Computed values

At the HSE06 level, NaYBe4N4 (I4/mcm) shows a calculated smallest direct band-gap energy Eg,dir of 3.61 eV.

According to DD-RSH-CAM with spin-orbit coupling, Al2CaSe4 (Cccm) has an offset of the lowest direct gap above the band gap calculated with DD-RSH-CAM of 0.17 eV.

According to PBE, LaBr (Pm-3m) has a volumetric mass density of 6.67 g/cm³, an energy relative to competing phases of 274 meV/atom, a cohesive energy of 3.90 eV per atom and a total density of states (TDOS) at EF of 0.67 per eV per atom.

When Cr2WO6 (P42/mnm) is measured, the ordered moment is 2.14 μB (for Cr, 4.2 K). At the r2SCAN+rVV10 level, inverse trirutile Cr2WO6 (P42/mnm) shows a largest atomic magnetic moment of 2.35 Bohr magnetons, a saturation magnetization of 0.00 T and a min(E_non-FM) − EFM of -24 meV per magnetic atom.